DFT results

Ga2SbBi (R3m), Te substituting for Bi, 25% Te by PBE → D(E) averaged from about 0.4 eV below to about 0.4 eV above EF 0.182 states/eV per atom
ordered Hf0.5Zr0.5GeS (P4mm), Si_Ge, 25% Si by WC (remark: doubtful) → D(E) averaged from about 0.4 eV below to about 0.4 eV above EF 0.211 states/eV per atom
HfTiNbN3 (C2) by PBEsol → D(E) averaged from about 0.4 eV below to about 0.4 eV above EF 0.372 states/eV per atom
fluorite-type CoSi2, Ag_Co, 1 in 8 by PBE → D(E) averaged from about 0.4 eV below to about 0.4 eV above EF 0.302 states/eV per atom
Re3MoO12 (P4/mmm), neutral O vacancy (site 1 of 4), 32-atom cell by LDA → D(E) averaged from about 0.4 eV below to about 0.4 eV above EF 0.282 states/eV per atom
Ga5Al3N3Sb5 (P3m1) by LDA → D(E) averaged from about 0.4 eV below to about 0.4 eV above EF 0.224 states/eV per atom
PbPd2Lu2 (P4/mbm), V_Lu (q = 0), 30-atom cell by PBEsol → D(E) averaged from about 0.4 eV below to about 0.4 eV above EF 0.506 states/eV per atom
In3Au2Sb (R3m), Zn_In (site 1 of 3), 1 in 12 by PBEsol (remark: doubtful) → D(E) averaged from about 0.4 eV below to about 0.4 eV above EF 0.325 states/eV per atom
Ni7PdGe4Si4 (Pm), Pb_Ge (next to 6 Ni and 2 Si), 25% Pb by r2SCAN → D(E) averaged from about 0.4 eV below to about 0.4 eV above EF 0.320 states/eV per atom
TiYSi (P4/nmm) by revPBE → D(E) averaged from about 0.4 eV below to about 0.4 eV above EF 1.058 states/eV per atom
TiOHCl (Pmm2) by LDA → D(E) averaged from about 0.4 eV below to about 0.4 eV above EF 0.541 states/eV per atom, spin polarization P close to the Fermi level -3.27 %, maximum local spin moment 0.488 μ_B
Mn2ZnS4 (I41/amd), In_Zn, 1 in 4 by PW91 → D(E) averaged from about 0.4 eV below to about 0.4 eV above EF 0.563 states/eV per atom, spin polarization P close to the Fermi level -64.79 %, net spin magnetic moment per cell 15.64 μ_B, maximum local spin moment 1.982 μ_B
WVGe2Si2 (Amm2), Ge_V (q = 0), 36-atom cell by PBE → D(E) averaged from about 0.4 eV below to about 0.4 eV above EF 0.338 states/eV per atom
TaHfSe4 (P-3m1), V_Ta (q = 0), 24-atom cell by r2SCAN+rVV10 → D(E) averaged from about 0.4 eV below to about 0.4 eV above EF 0.296 states/eV per atom
HfTaNbC3 (P-3m1), Ti substituting for Hf, 1 in 6 by WC → D(E) averaged from about 0.4 eV below to about 0.4 eV above EF 0.282 states/eV per atom
NbTiO4 (I-4m2) by r2SCAN+rVV10 (remark: doubtful) → D(E) averaged from about 0.4 eV below to about 0.4 eV above EF 0.411 states/eV per atom, spin polarization P close to the Fermi level 63.68 %